DFT-r2SCAN predicts that the Cs15Bi(PO4)4Se4 (01-1) surface in P1, triclinic (remark: may be polar) has a surface energy per unit area of 0.19 J m-2.